[r2SCAN+rVV10] MFM capacitor at 0 V (ferroelectric: tetragonal P4mm PbTiO₃ (001), both electrodes: Pt (001)), 21 cation planes thick, ending in TiO2, fcc Pt strained to fit the film, abrupt single-domain model, at the interface that the polarization points away from (remark: not checked against measurements): areal density of contacts from the film's O to the electrode's Pt = 13.3 per nm², shortest length of contacts from the film's O to the electrode's Pt = 2.07 Å, mean length of contacts from the film's O to the electrode's Pt = 2.07 Å, areal density of contacts from the film's Ti to the electrode's Pt = 26.6 per nm², shortest length of contacts from the film's Ti to the electrode's Pt = 3.05 Å, mean length of contacts from the film's Ti to the electrode's Pt = 3.05 Å